## CrN3Sr2 in P-1, No. 2, substitutional lanthanum on the strontium site (La_{Sr}) (site 1 of 2), sublattice concentration 1/12
r2SCAN+rVV10 results
ΔE_sub: -0.56 eV

## S4Se2Ti3 in P3m1, No. 156, substitutional tellurium on the selenium site (Te_{Se}) (site 2 of 2), sublattice concentration 1/8
HSE06+D3(BJ) results
ΔE_sub: 0.71 eV

## AgAu4Bi2In3 in P3m1, No. 156, substitutional tin on the bismuth site (Sn_{Bi}) (11-fold site), sublattice concentration 1/6
PBEsol results
ΔE_sub: -0.26 eV

## Sr4As2Te in I41/amd, Se substituting for As, 1 in 8
r²SCAN results
ΔE_sub: -0.80 eV

## Se4Ta2Te2W in P3m1, No. 156, substitutional sulfur on the tellurium site (S_{Te}) (site 1 of 2), sublattice concentration 1/8
PET-OMAD-S (machine-learned potential) results
remark: doubtful: it includes the strain energy of another functional's geometry
ΔE_sub: -0.95 eV

## GaAl2N2As in P3m1, Hg substituting for Al (site 3 of 4), 1 in 16
LDA results
remark: doubtful: it includes the strain energy of another functional's geometry
ΔE_sub: 3.30 eV

## Ba5Nb4O15 in P-3m1, No. 164, substitutional calcium on the niobium site (Ca_{Nb}) (3-fold site), sublattice concentration 1/4
r²SCAN results
ΔE_sub: 7.23 eV

## CuSbF6 in Fm-3m, Nb substituting for Sb, 1 in 4
PET-OMat-S (machine-learned potential) results
ΔE_sub: -4.18 eV

## BKNa2O3 in Pmmn, No. 59, substitutional silver on the sodium site (Ag_{Na}), sublattice concentration 1/8
PET-OMat-S (machine-learned potential) results
ΔE_sub: 2.73 eV

## AlBaCuSi2 in I-4m2, No. 119, substitutional arsenic on the silicon site (As_{Si}), sublattice concentration 1/10
SevenNet-0 (machine-learned potential) results
ΔE_sub: -0.64 eV

## PdS8Ti4 in C2/m, No. 12, substitutional bromine on the sulfur site (Br_{S}) (site 1 of 3), sublattice concentration 1/16
r²SCAN results
ΔE_sub: 0.11 eV

## BeSnPAs in Cc, Al substituting for Be, 1 in 8
HSE06 results
remark: doubtful: it includes the strain energy of another functional's geometry
ΔE_sub: 0.63 eV

## eta-Fe5Si3, substitutional nickel on the silicon site (Ni_{Si}), sublattice concentration 1/12
r²SCAN results
ΔE_sub: 0.72 eV

## Sc2Si3 in Fdd2, Ta substituting for Sc, 1 in 12
HSE06 results
ΔE_sub: 1.05 eV

## P3SSe4Y8 in R-3m, No. 166, substitutional scandium on the yttrium site (Sc_{Y}) (next to 2 P, 1 S and 3 Se), sublattice concentration 1/16
PBEsol results
ΔE_sub: 0.47 eV

## VAu6Cu in Pmmm, Zn substituting for Cu, 1 in 4
r²SCAN results
ΔE_sub: -0.44 eV

## BaCaGe in Pnma, No. 62, substitutional magnesium on the calcium site (Mg_{Ca}), sublattice concentration 1/8
HSE06 results
remark: doubtful: it includes the strain energy of another functional's geometry
ΔE_sub: 0.38 eV

## Ca2Ni3GaSi4 in P-4m2, Sc substituting for Ca, 1 in 8
HSE06 results
ΔE_sub: -0.92 eV

## Pb7S8Sn in P4/mmm, No. 123, substitutional phosphorus on the sulfur site (P_{S}) (site 3 of 4), sublattice concentration 1/16
PET-MAD-S 1.6 (machine-learned potential) results
ΔE_sub: 1.60 eV

## AuAg2GeSe4 in I-4, Cd substituting for Ag (site 2 of 2), 1 in 8
r²SCAN results
ΔE_sub: -1.29 eV

## ST12 Ge, substitutional bismuth impurity (Bi_{Ge}) (site 1 of 2), sublattice concentration 1/48
SevenNet-l3i5 (machine-learned potential) results
ΔE_sub: 0.62 eV

## Ba4Mg3Ag in P4/mmm, In substituting for Mg (14-fold site), 1 in 12
r²SCAN results
remark: doubtful
ΔE_sub: -1.01 eV

## Al4HfTi2 in I4/mmm, No. 139, substitutional lead on the aluminum site (Pb_{Al}), sublattice concentration 1/16
LDA results
remark: doubtful: it includes the strain energy of another functional's geometry
ΔE_sub: 0.83 eV

## Ba3O7Ta2 in I4/mmm, No. 139, substitutional niobium on the tantalum site (Nb_{Ta}), sublattice concentration 1/4
MACE-MPA-0 (machine-learned potential) results
ΔE_sub: 0.37 eV

## AgAuSr in Pnma, No. 62, substitutional barium on the strontium site (Ba_{Sr}), sublattice concentration 1/8
r²SCAN results
ΔE_sub: 0.09 eV

## AlCuSTe in Cc, No. 9, substitutional iodine on the tellurium site (I_{Te}), sublattice concentration 1/10
r2SCAN+D4 results
ΔE_sub: 1.78 eV

## permingeatite (Cu3SbSe4), substitutional calcium on the antimony site (Ca_{Sb}), sublattice concentration 1/4
PBEsol results
ΔE_sub: -2.19 eV

## monoclinic O2Zr in P21/c, No. 14, substitutional antimony on the zirconium site (Sb_{Zr}), sublattice concentration 1/16
LDA results
remark: doubtful: it includes the strain energy of another functional's geometry
ΔE_sub: 8.22 eV

## Cu3Sn in P63/mmc, Re substituting for Cu, 1 in 18
r²SCAN results
ΔE_sub: 1.77 eV

## Pb3SSeTe in P3m1, No. 156, substitutional bromine on the selenium site (Br_{Se}) (site 2 of 2), sublattice concentration 1/6
r2SCAN+rVV10 results
ΔE_sub: -0.02 eV

## AlB2-type MnB2 in P6/mmm, Li substituting for Mn, 1 in 8
r2SCAN+rVV10 results
remark: not the ground state
ΔE_sub: -0.05 eV

## ScAlGe in P4/nmm, Hf substituting for Sc, 1 in 8
HSE06 results
ΔE_sub: 0.24 eV